DFT results

[r2SCAN+rVV10] 2×1-reconstructed Si(100) with both atoms of each dimer terminated by one H apiece, reaction BuPO3H2 → O2P(OH)Bu* + H* (by O-H scission, opening one of the surface's Si-Si bonds; BuPO3H2 = butylphosphonic acid), 1.18 nm² supercell: H–Si separation at the saddle point for the bond that forms = 2.46 Å, O–Si separation at the saddle point for the bond that forms = 1.77 Å, dTS(O–H) of the bond cleaved in the reaction = 0.99 Å, interatomic Si–Si distance at the TS for a bond that breaks = 2.98 Å, lower bound on the saddle-point imaginary frequency = 54 1/cm
[r2SCAN+rVV10] clean copper (111) surface, reaction C3H7Cl2Si* + H2O → C3H8Cl2Si + OH* at a full inhibitor layer of trichloro(propyl)silane (bound by Si(nPr)Cl3 → SiC3H7Cl2* + Cl*; 2.0 per nm²), 1.48 nm² supercell: H–Si separation at the saddle point for the bond that forms = 1.73 Å, dTS(O–H) of the bond cleaved in the reaction = 1.39 Å, Si-Cu interatomic distance at the TS geometry (min. of 3 bonds broken in the reaction) = 2.49 Å, longest silicon–copper distance in the transition state among the 3 such bonds broken in the reaction = 3.16 Å, shorter of the two scissile chlorine–copper bond distances at the transition state = 2.59 Å, chlorine–copper distance in the transition state for the longer of the two such bonds broken in the reaction = 2.66 Å
[r2SCAN+rVV10] amorphous SiO2 with 4.1 OH/nm², reaction O-H* + Si2H6 → O-SiH3* + SiH4 (first ligand exchange), 1.45 nm² surface cell (remark: one patch of a glass that a learned potential made): R(H-Si) in the transition-state geometry, new bond = 2.16 Å, R(Si-O) in the transition-state geometry, new bond = 1.87 Å, TS bond length of the O–H bond that is cleaved = 1.04 Å, R(Si-Si) in the transition-state geometry, bond broken = 2.68 Å, lower bound on the imaginary mode frequency at the first-order saddle point = 398 1/cm
[r2SCAN+rVV10] 4H-polytype SiC(0001) otherwise covered by H, reaction H2(g) + Cl* → H* + HCl(g) (exchange with a surface group; the two bonds swap partners) at a surface Si atom, adjacent Si-H group, surface supercell of 0.98 nm²: R(H-Si) in the transition-state geometry, new bond = 1.75 Å, R(H-Cl) in the transition-state geometry, new bond = 1.63 Å, R(H-H) in the transition-state geometry, bond broken = 0.90 Å, TS bond length of the Si–Cl bond that is cleaved = 2.75 Å, lower bound on the imaginary mode frequency at the first-order saddle point = 635 1/cm
[r2SCAN+rVV10] Si(001)-(2×1)-Cl surface, one Ge atom located just below the surface reaction site, reaction SiH4(g) + Cl* → H* + SiH3Cl(g) (exchange with a surface group; the two bonds swap partners) at a surface Si atom, 2.36 nm² surface cell: R(H-Si) in the transition-state geometry, new bond = 1.62 Å, R(Si-Cl) in the transition-state geometry, new bond = 2.45 Å, TS bond length of the H–Si bond that is cleaved = 1.71 Å, TS bond length of the Si–Cl bond that is cleaved = 2.41 Å, lower bound on the imaginary mode frequency at the first-order saddle point = 315 1/cm
[r2SCAN+rVV10] clean CoSi2(111) whose top three atomic planes are Si, Co and Si, in that order, reaction H2 → H* + H*, 1.10 nm² supercell: H-Si distance at the transition state (a bond that the reaction forms, shorter of two) = 2.72 Å, H-Si distance at the transition state (a bond that the reaction forms, longer of two) = 2.78 Å, interatomic H–H distance at the TS for a bond that breaks = 0.76 Å, lower bound on the saddle-point imaginary frequency = 453 1/cm, ΔZPE‡ relative to the separated reactants = 0.02 eV